DFT results

* free pair of neutral argon and manganese atoms, lowest electronic state found, the interaction energy over the bare nuclei's repulsion: scalar-relativistic r2SCAN (remark: not checked against measurements) screening function at an interatomic distance of 1.1 Å 0.00827, screening function at an interatomic distance of 1.2 Å 0.00614, screening function at an interatomic distance of 1.3 Å 0.00457, screening function at an interatomic distance of 1.4 Å 0.00341, screening function at an interatomic distance of 1.5 Å 0.00257, screening function at an interatomic distance of 1.6 Å 0.00188
* free pair of neutral hydrogen and silicon atoms, lowest electronic state found, the interaction energy over the bare nuclei's repulsion: scalar-relativistic r2SCAN (remark: not checked against measurements) screening function at an interatomic distance of 0.6 Å 0.104, screening function at an interatomic distance of 0.7 Å 0.0719, screening function at an interatomic distance of 0.8 Å 0.0458, screening function at an interatomic distance of 0.9 Å 0.0252, screening function at an interatomic distance of 1 Å 0.00955, screening function at an interatomic distance of 1.1 Å -0.00214
* free pair of neutral rubidium and lead atoms, lowest electronic state found, the interaction energy over the bare nuclei's repulsion: scalar-relativistic r2SCAN (remark: not checked against measurements; lacks spin-orbit coupling, which matters here) screening function at an interatomic distance of 1.1 Å 0.00462, screening function at an interatomic distance of 1.2 Å 0.00340, screening function at an interatomic distance of 1.3 Å 0.00253, screening function at an interatomic distance of 1.4 Å 0.00189, screening function at an interatomic distance of 1.5 Å 0.00142, screening function at an interatomic distance of 1.6 Å 0.00107
* free pair of neutral beryllium and zirconium atoms, lowest electronic state found, the interaction energy over the bare nuclei's repulsion: scalar-relativistic r2SCAN (remark: not checked against measurements; r2SCAN's free Zr atom has a configuration that isn't the lowest in CCSD(T)) screening function at an interatomic distance of 1.3 Å 0.00508, screening function at an interatomic distance of 1.4 Å 0.00370, screening function at an interatomic distance of 1.5 Å 0.00271, screening function at an interatomic distance of 1.6 Å 0.00194, screening function at an interatomic distance of 1.8 Å 0.000685, screening function at an interatomic distance of 2 Å -0.000309
* an isolated pair of neutral Co and Kr atoms, lowest electronic state found, the interaction energy over the bare nuclei's repulsion: scalar-relativistic r2SCAN (remark: not checked against measurements) screening function at an interatomic distance of 0.25 Å 0.178, screening function at an interatomic distance of 0.3 Å 0.141, screening function at an interatomic distance of 0.35 Å 0.110, screening function at an interatomic distance of 0.4 Å 0.0858, screening function at an interatomic distance of 0.45 Å 0.0688, screening function at an interatomic distance of 0.5 Å 0.0561
* free pair of neutral germanium and technetium atoms, lowest electronic state found, the interaction energy over the bare nuclei's repulsion: scalar-relativistic r2SCAN (remark: not checked against measurements; r2SCAN's free Tc atom has a configuration that isn't the lowest in CCSD(T)) screening function at an interatomic distance of 1.6 Å 0.000570, screening function at an interatomic distance of 1.8 Å -4.6e-06, screening function at an interatomic distance of 2 Å -0.000277
* free pair of neutral indium and tantalum atoms, lowest electronic state found, the interaction energy over the bare nuclei's repulsion: scalar-relativistic r2SCAN (remark: not checked against measurements) screening function at an interatomic distance of 0.9 Å 0.00745, screening function at an interatomic distance of 1 Å 0.00519
* an isolated pair of neutral Se and Mo atoms, lowest electronic state found, the interaction energy over the bare nuclei's repulsion: scalar-relativistic r2SCAN (remark: not checked against measurements) screening function at an interatomic distance of 0.3 Å 0.131, screening function at an interatomic distance of 0.35 Å 0.102, screening function at an interatomic distance of 0.4 Å 0.0812, screening function at an interatomic distance of 0.45 Å 0.0663, screening function at an interatomic distance of 0.5 Å 0.0535, screening function at an interatomic distance of 0.6 Å 0.0340
* free pair of neutral zirconium and tin atoms, lowest electronic state found, the interaction energy over the bare nuclei's repulsion: scalar-relativistic r2SCAN (remark: not checked against measurements) screening function at an interatomic distance of 0.7 Å 0.0241, screening function at an interatomic distance of 0.8 Å 0.0164, screening function at an interatomic distance of 0.9 Å 0.0114, screening function at an interatomic distance of 1 Å 0.00814
* free pair of neutral copper and bismuth atoms, lowest electronic state found, the interaction energy over the bare nuclei's repulsion: scalar-relativistic r2SCAN (remark: not checked against measurements; lacks spin-orbit coupling, which matters here) screening function at an interatomic distance of 1.1 Å 0.00400, screening function at an interatomic distance of 1.2 Å 0.00273, screening function at an interatomic distance of 1.3 Å 0.00187, screening function at an interatomic distance of 1.4 Å 0.00126, screening function at an interatomic distance of 1.5 Å 0.000830, screening function at an interatomic distance of 1.6 Å 0.000527
* an isolated pair of neutral Be and P atoms, lowest electronic state found, the interaction energy over the bare nuclei's repulsion: scalar-relativistic r2SCAN (remark: not checked against measurements) screening function at an interatomic distance of 0.3 Å 0.242, screening function at an interatomic distance of 0.35 Å 0.202, screening function at an interatomic distance of 0.4 Å 0.166, screening function at an interatomic distance of 0.45 Å 0.137, screening function at an interatomic distance of 0.5 Å 0.113, screening function at an interatomic distance of 0.6 Å 0.0791
* free pair of neutral nickel and cesium atoms, lowest electronic state found, the interaction energy over the bare nuclei's repulsion: scalar-relativistic r2SCAN (remark: not checked against measurements) screening function at an interatomic distance of 0.3 Å 0.126, screening function at an interatomic distance of 0.35 Å 0.0987, screening function at an interatomic distance of 0.4 Å 0.0792, screening function at an interatomic distance of 0.45 Å 0.0630, screening function at an interatomic distance of 0.5 Å 0.0499, screening function at an interatomic distance of 0.6 Å 0.0327
* free pair of neutral aluminum and vanadium atoms, lowest electronic state found, the interaction energy over the bare nuclei's repulsion: scalar-relativistic r2SCAN (remark: not checked against measurements; r2SCAN's free V atom has a configuration that isn't the lowest in CCSD(T)) screening function at an interatomic distance of 0.8 Å 0.0303, screening function at an interatomic distance of 0.9 Å 0.0222, screening function at an interatomic distance of 1 Å 0.0156, screening function at an interatomic distance of 1.1 Å 0.0108, screening function at an interatomic distance of 1.2 Å 0.00757, screening function at an interatomic distance of 1.3 Å 0.00532
* an isolated pair of neutral S and Bi atoms, lowest electronic state found, the interaction energy over the bare nuclei's repulsion: scalar-relativistic r2SCAN (remark: not checked against measurements) screening function at an interatomic distance of 0.7 Å 0.0242, screening function at an interatomic distance of 0.8 Å 0.0169, screening function at an interatomic distance of 0.9 Å 0.0120
* an isolated pair of neutral Na and Te atoms, lowest electronic state found, the interaction energy over the bare nuclei's repulsion: scalar-relativistic r2SCAN (remark: not checked against measurements) screening function at an interatomic distance of 0.7 Å 0.0337, screening function at an interatomic distance of 0.8 Å 0.0244, screening function at an interatomic distance of 0.9 Å 0.0171, screening function at an interatomic distance of 1 Å 0.0119, screening function at an interatomic distance of 1.1 Å 0.00842, screening function at an interatomic distance of 1.2 Å 0.00604
* free pair of neutral aluminum and strontium atoms, lowest electronic state found, the interaction energy over the bare nuclei's repulsion: scalar-relativistic r2SCAN (remark: not checked against measurements) screening function at an interatomic distance of 0.2 Å 0.262, screening function at an interatomic distance of 0.25 Å 0.204, screening function at an interatomic distance of 0.3 Å 0.159, screening function at an interatomic distance of 0.35 Å 0.127, screening function at an interatomic distance of 0.4 Å 0.104, screening function at an interatomic distance of 0.45 Å 0.0866